- NbMnRu2 [P4/mmm]: DFT (r2SCAN) plasma frequency 3.41 eV, rms Fermi velocity 4.41 ×10⁵ m/s, resistivity times mean free path 20.7 ×10⁻¹⁶ Ω m², lowest plasma frequency 3.37 eV, highest plasma frequency 3.43 eV, resistivity times mean free path along best axis 19.3 ×10⁻¹⁶ Ω m²
- Ti5Mn4Ag [P4/mmm]: DFT (r2SCAN) plasma frequency 3.58 eV, rms Fermi velocity 3.06 ×10⁵ m/s, resistivity times mean free path 13.4 ×10⁻¹⁶ Ω m², lowest plasma frequency 3.25 eV, highest plasma frequency 3.73 eV, resistivity times mean free path along best axis 11.7 ×10⁻¹⁶ Ω m²
- Pd8In2P [Immm]: DFT (r2SCAN) plasma frequency 4.37 eV, rms Fermi velocity 5.62 ×10⁵ m/s, resistivity times mean free path 15.2 ×10⁻¹⁶ Ω m², lowest plasma frequency 3.90 eV, highest plasma frequency 5.02 eV, resistivity times mean free path along best axis 11.2 ×10⁻¹⁶ Ω m²
- Y3Pt4Ge2 [C2/m]: DFT (r2SCAN) plasma frequency 3.77 eV, rms Fermi velocity 5.00 ×10⁵ m/s, resistivity times mean free path 18.3 ×10⁻¹⁶ Ω m², lowest plasma frequency 2.85 eV, highest plasma frequency 5.00 eV, resistivity times mean free path along best axis 11.2 ×10⁻¹⁶ Ω m²
- Mg2SbS [No. 166]: DFT (r2SCAN) plasma frequency 5.01 eV, rms Fermi velocity 9.20 ×10⁵ m/s, resistivity times mean free path 19.5 ×10⁻¹⁶ Ω m², lowest plasma frequency 0.45 eV, highest plasma frequency 6.13 eV, resistivity times mean free path along best axis 13.1 ×10⁻¹⁶ Ω m²
- V4NiGa [No. 65]: DFT (r2SCAN) plasma frequency 4.51 eV, rms Fermi velocity 3.97 ×10⁵ m/s, resistivity times mean free path 10.3 ×10⁻¹⁶ Ω m², lowest plasma frequency 3.02 eV, highest plasma frequency 5.11 eV, resistivity times mean free path along best axis 7.96 ×10⁻¹⁶ Ω m²
- ScTi2Ru3 [No. 123]: DFT (r2SCAN) plasma frequency 5.32 eV, rms Fermi velocity 7.27 ×10⁵ m/s, resistivity times mean free path 13.3 ×10⁻¹⁶ Ω m², lowest plasma frequency 5.07 eV, highest plasma frequency 5.45 eV, resistivity times mean free path along best axis 12.7 ×10⁻¹⁶ Ω m²
- La2ZnSn [No. 225]: DFT (r2SCAN) plasma frequency 3.58 eV, rms Fermi velocity 4.82 ×10⁵ m/s, resistivity times mean free path 21.6 ×10⁻¹⁶ Ω m²
- ScNi4Si2 [No. 136]: DFT (r2SCAN) plasma frequency 3.47 eV, rms Fermi velocity 2.62 ×10⁵ m/s, resistivity times mean free path 12.2 ×10⁻¹⁶ Ω m², lowest plasma frequency 2.99 eV, highest plasma frequency 4.29 eV, resistivity times mean free path along best axis 9.08 ×10⁻¹⁶ Ω m²
- CaLaInSn [No. 47]: DFT (r2SCAN) plasma frequency 3.64 eV, rms Fermi velocity 5.81 ×10⁵ m/s, resistivity times mean free path 22.8 ×10⁻¹⁶ Ω m², lowest plasma frequency 3.50 eV, highest plasma frequency 3.77 eV, resistivity times mean free path along best axis 21.7 ×10⁻¹⁶ Ω m²
- NiIr4CuGa2 [P4/mmm]: DFT (r2SCAN) plasma frequency 5.37 eV, rms Fermi velocity 5.81 ×10⁵ m/s, resistivity times mean free path 11.5 ×10⁻¹⁶ Ω m², lowest plasma frequency 5.15 eV, highest plasma frequency 5.47 eV, resistivity times mean free path along best axis 10.8 ×10⁻¹⁶ Ω m²
- Nb5Pt4Au [No. 123]: DFT (r2SCAN) plasma frequency 5.89 eV, rms Fermi velocity 6.14 ×10⁵ m/s, resistivity times mean free path 9.55 ×10⁻¹⁶ Ω m², lowest plasma frequency 4.44 eV, highest plasma frequency 6.49 eV, resistivity times mean free path along best axis 8.09 ×10⁻¹⁶ Ω m²
- CaAg10Al2 [No. 69]: DFT (r2SCAN) plasma frequency 5.28 eV, rms Fermi velocity 8.32 ×10⁵ m/s, resistivity times mean free path 15.4 ×10⁻¹⁶ Ω m², lowest plasma frequency 5.11 eV, highest plasma frequency 5.46 eV, resistivity times mean free path along best axis 14.4 ×10⁻¹⁶ Ω m²
- SrLaSe2 [R-3m]: r²SCAN+rVV10 plasma frequency 3.71 eV, rms Fermi velocity 5.87 ×10⁵ m/s, resistivity times mean free path 21.9 ×10⁻¹⁶ Ω m², lowest plasma frequency 3.36 eV, highest plasma frequency 3.88 eV, resistivity times mean free path along best axis 20.5 ×10⁻¹⁶ Ω m²
- Ca5Pd2Ga [No. 140]: DFT (r2SCAN) plasma frequency 2.13 eV, rms Fermi velocity 4.18 ×10⁵ m/s, resistivity times mean free path 48.1 ×10⁻¹⁶ Ω m², lowest plasma frequency 1.98 eV, highest plasma frequency 2.20 eV, resistivity times mean free path along best axis 45.1 ×10⁻¹⁶ Ω m²
- Mo2Ir2PtB5 [No. 44]: DFT (r2SCAN) plasma frequency 3.57 eV, rms Fermi velocity 3.57 ×10⁵ m/s, resistivity times mean free path 15.3 ×10⁻¹⁶ Ω m², lowest plasma frequency 2.66 eV, highest plasma frequency 4.27 eV, resistivity times mean free path along best axis 11.7 ×10⁻¹⁶ Ω m²